{"compound": "amorphous HfO2 with 6.7×10¹⁴ OH/cm²", "system": "MoCl5 adsorbed on a full inhibitor layer of acetylacetone (enol) (bound by Hacac + OH* → C5H7O2* + H2O; 3.3 per nm²), less one molecule per cell,, surface cell area 1.19 nm²", "method": "transition-state theory on r2SCAN+rVV10", "remark": "not checked against measurements; one patch of a glass that a learned potential made; with estimated vibrations", "Arrhenius E_des for intact molecular desorption at 400 °C [eV]": 0.68, "log10 of the prefactor of molecular desorption in s⁻¹ at 400 °C": 16.5, "log10 of the rate coefficient for molecular desorption in s⁻¹ at 250 °C": 10.0, "log10 of the rate coefficient for molecular desorption in s⁻¹ at 400 °C": 11.5, "log10 of the rate coefficient for molecular desorption in s⁻¹ at 550 °C": 12.4}
{"compound": "bare Mo(110)", "system": "tetrakis(dimethylamido)molybdenum adsorbed on a full inhibitor layer of acetic acid (bound by AcOH → C2H3O* + O* + ½ H2; 3.9 per nm²), 1.54 nm² cell", "method": "transition-state theory on r2SCAN+rVV10", "remark": "not checked against measurements; the adsorbed precursor is ionized, so this holds only at about one per cell; with estimated vibrations", "Arrhenius E_des for intact molecular desorption at 250 °C [eV]": 1.09, "log10 of the prefactor of molecular desorption in s⁻¹ at 250 °C": 18.6, "log10 of the rate coefficient for molecular desorption in s⁻¹ at 150 °C": 5.6, "log10 of the rate coefficient for molecular desorption in s⁻¹ at 250 °C": 8.1, "log10 of the rate coefficient for molecular desorption in s⁻¹ at 350 °C": 9.8}
{"compound": "hydroxylated ZrO2(-111) in the monoclinic phase, with 4.5 bridging OH/nm²", "system": "tetrakis(dimethylamido)hafnium adsorbed on a full inhibitor layer of butanethiol (bound by BuSH + OH* → C4H9S* + H2O; 3.0 per nm²), less one molecule per cell,, surface cell area 1.33 nm²", "method": "transition-state theory on HSE06-D3(BJ)//r2SCAN+rVV10", "remark": "not checked against measurements; with estimated vibrations", "Arrhenius E_des for intact molecular desorption at 250 °C [eV]": 1.53, "log10 of the rate coefficient for molecular desorption in s⁻¹ at 150 °C": 6.9, "log10 of the rate coefficient for molecular desorption in s⁻¹ at 250 °C": 10.4, "log10 of the rate coefficient for molecular desorption in s⁻¹ at 350 °C": 12.7}
{"compound": "amorphous Si3N4 with surface densities of 4.3 NH2 and 4.3 NH per nm²", "system": "HfCl4 adsorbed on a full inhibitor layer of butyltrihydroxysilane (bound by Si(nBu)(OH)3 + NH2* → SiC4H11O3* + NH3; 3.4 per nm²), less one molecule per cell,, surface cell area 1.16 nm²", "method": "transition-state theory on HSE06-D3(BJ)//r2SCAN+rVV10", "remark": "not checked against measurements; one patch of a glass that a learned potential made; the reference layer relaxed to a lower form; the slab has a lower form; with estimated vibrations", "Arrhenius E_des for intact molecular desorption at 250 °C [eV]": 1.89, "log10 of the rate coefficient for molecular desorption in s⁻¹ at 150 °C": -3.7, "log10 of the rate coefficient for molecular desorption in s⁻¹ at 250 °C": 0.6, "log10 of the rate coefficient for molecular desorption in s⁻¹ at 350 °C": 3.5}
{"compound": "clean Ru(0001) surface", "system": "dichlorobis(cyclopentadienyl)hafnium adsorbed on a full inhibitor layer of (dimethylamino)trimethylsilane (bound by SiMe3(NMe2) → SiC5H14N* + ½ H2; 1.9 per nm²), less one molecule per cell,, surface cell area 1.57 nm²", "method": "transition-state theory on optB88-vdW//r2SCAN+rVV10", "remark": "not checked against measurements; with estimated vibrations", "Arrhenius E_des for intact molecular desorption at 250 °C [eV]": 1.56, "log10 of the rate coefficient for molecular desorption in s⁻¹ at 150 °C": 0.5, "log10 of the rate coefficient for molecular desorption in s⁻¹ at 250 °C": 4.1, "log10 of the rate coefficient for molecular desorption in s⁻¹ at 350 °C": 6.5}
{"compound": "amorphous MoO3 with 4.1 OH/nm² (model of the native oxide on Mo)", "system": "HfCl4 adsorbed on a full inhibitor layer of acetic acid (bound by AcOH + OH* → C2H3O2* + H2O; 4.1 per nm²), surface cell area 1.46 nm²", "method": "transition-state theory on optB88-vdW//r2SCAN+rVV10", "remark": "not checked against measurements; a structure isn't fully relaxed; one patch of a glass that a learned potential made; the reference layer relaxed to a lower form; with estimated vibrations", "Arrhenius E_des for intact molecular desorption at 250 °C [eV]": 1.25, "log10 of the rate coefficient for molecular desorption in s⁻¹ at 150 °C": 2.9, "log10 of the rate coefficient for molecular desorption in s⁻¹ at 250 °C": 5.8, "log10 of the rate coefficient for molecular desorption in s⁻¹ at 350 °C": 7.7}
{"compound": "clean Pt(111) surface", "system": "acetylacetone (enol) adsorbed, surface cell area 1.07 nm²", "method": "transition-state theory on optB88-vdW//r2SCAN+rVV10", "remark": "not checked against measurements; its electronic state is in doubt", "Arrhenius E_des for intact molecular desorption at 250 °C [eV]": 1.09, "log10 of the rate coefficient for molecular desorption in s⁻¹ at 150 °C": 6.5, "log10 of the rate coefficient for molecular desorption in s⁻¹ at 250 °C": 9.0, "log10 of the rate coefficient for molecular desorption in s⁻¹ at 350 °C": 10.6, "log10 of the rate coefficient for molecular desorption in s⁻¹ at 450 °C": 11.8}
{"compound": "clean Cu(111) surface", "system": "(cyclopentadienyl)trimethoxohafnium adsorbed, surface cell area 0.88 nm²", "method": "transition-state theory on r2SCAN+rVV10", "Arrhenius E_des for intact molecular desorption at 250 °C [eV]": 1.26, "log10 of the prefactor of molecular desorption in s⁻¹ at 250 °C": 20.2, "log10 of the rate coefficient for molecular desorption in s⁻¹ at 150 °C": 5.1, "log10 of the rate coefficient for molecular desorption in s⁻¹ at 250 °C": 8.0, "log10 of the rate coefficient for molecular desorption in s⁻¹ at 350 °C": 10.0, "log10 of the rate coefficient for molecular desorption in s⁻¹ at 450 °C": 11.3}
{"compound": "W(110)-(2×1)-O (0.5 ML, threefold hollow sites)", "system": "butanethiol adsorbed, surface cell area 1.13 nm²", "method": "transition-state theory on optB88-vdW//r2SCAN+rVV10", "remark": "not checked against measurements", "Arrhenius E_des for intact molecular desorption at 250 °C [eV]": 1.23, "log10 of the rate coefficient for molecular desorption in s⁻¹ at 150 °C": 3.1, "log10 of the rate coefficient for molecular desorption in s⁻¹ at 250 °C": 5.9, "log10 of the rate coefficient for molecular desorption in s⁻¹ at 350 °C": 7.8, "log10 of the rate coefficient for molecular desorption in s⁻¹ at 450 °C": 9.2}
{"compound": "TiN (100), bare", "system": "H2O adsorbed on a full inhibitor layer of pyridine (bound by pyridine → C5H4N* + ½ H2; 4.5 per nm²), surface cell area 1.78 nm²", "method": "transition-state theory on rev-vdW-DF2//r2SCAN+rVV10", "remark": "r2SCAN+rVV10 missed its lab check on layers' densities and losses", "Arrhenius E_des for intact molecular desorption at 250 °C [eV]": 0.74, "log10 of the rate coefficient for molecular desorption in s⁻¹ at 150 °C": 7.7, "log10 of the rate coefficient for molecular desorption in s⁻¹ at 250 °C": 9.4, "log10 of the rate coefficient for molecular desorption in s⁻¹ at 350 °C": 10.6, "log10 of the rate coefficient for molecular desorption in s⁻¹ at 450 °C": 11.4}
{"compound": "amorphous SiO2 with 4.1×10¹⁴ OH/cm²", "system": "ZrCl4 adsorbed on a full inhibitor layer of (dimethylamino)trimethylsilane (bound by SiMe3(NMe2) + H* → SiC3H9* + C2H7N; 2.8 per nm²), less one molecule per cell,, surface cell area 1.45 nm²", "method": "transition-state theory on rev-vdW-DF2//r2SCAN+rVV10", "remark": "not checked against measurements; one patch of a glass that a learned potential made; the slab has a lower form; with estimated vibrations", "Arrhenius E_des for intact molecular desorption at 250 °C [eV]": 0.72, "log10 of the rate coefficient for molecular desorption in s⁻¹ at 150 °C": 8.7, "log10 of the rate coefficient for molecular desorption in s⁻¹ at 250 °C": 10.4, "log10 of the rate coefficient for molecular desorption in s⁻¹ at 350 °C": 11.5}
{"compound": "amorphous Ta2O5 with 4.7×10¹⁴ OH/cm²", "system": "HfCl4 adsorbed on a full inhibitor layer of butylphosphonic acid (bound by BuPO3H2 + OH* → PC4H10O3* + H2O; 4.7 per nm²), less one molecule per cell,, surface cell area 1.27 nm²", "method": "transition-state theory on rev-vdW-DF2//r2SCAN+rVV10", "remark": "not checked against measurements; one patch of a glass that a learned potential made; the reference layer relaxed to a lower form; the slab has a lower form; with estimated vibrations", "Arrhenius E_des for intact molecular desorption at 250 °C [eV]": 1.36, "log10 of the rate coefficient for molecular desorption in s⁻¹ at 150 °C": 1.3, "log10 of the rate coefficient for molecular desorption in s⁻¹ at 250 °C": 4.4, "log10 of the rate coefficient for molecular desorption in s⁻¹ at 350 °C": 6.5}
{"compound": "amorphous Al2O3 with 7.2×10¹⁴ OH/cm²", "system": "Mo(CO)6 adsorbed on a full inhibitor layer of aniline (bound by aniline + OH* → C6H6N* + H2O; 4.5 per nm²), less one molecule per cell,, surface cell area 1.11 nm²", "method": "transition-state theory on optB88-vdW//r2SCAN+rVV10", "remark": "not checked against measurements; one patch of a glass that a learned potential made; the slab has a lower form; with estimated vibrations", "Arrhenius E_des for intact molecular desorption at 250 °C [eV]": 0.51, "log10 of the rate coefficient for molecular desorption in s⁻¹ at 150 °C": 10.4, "log10 of the rate coefficient for molecular desorption in s⁻¹ at 250 °C": 11.5, "log10 of the rate coefficient for molecular desorption in s⁻¹ at 350 °C": 12.3}
{"compound": "amorphous TiO2 with 4.1×10¹⁴ OH/cm²", "system": "tricarbonyl(trimethylenemethane)ruthenium adsorbed on a full inhibitor layer of ethanol (bound by EtOH + OH* → C2H5O* + H2O; 4.1 per nm²), surface cell area 1.46 nm²", "method": "transition-state theory on rev-vdW-DF2//r2SCAN+rVV10", "remark": "not checked against measurements; one patch of a glass that a learned potential made; with estimated vibrations", "Arrhenius E_des for intact molecular desorption at 250 °C [eV]": 0.49, "log10 of the rate coefficient for molecular desorption in s⁻¹ at 150 °C": 11.7, "log10 of the rate coefficient for molecular desorption in s⁻¹ at 250 °C": 12.9}